formula; space group; functional; mean K–neighbor distance (6 nearest neighbors) [Å]; mean Cs–neighbor distance (6 nearest neighbors) [Å]
Cs2KCo3Se6; C2/m; HSE06; 3.393; 3.428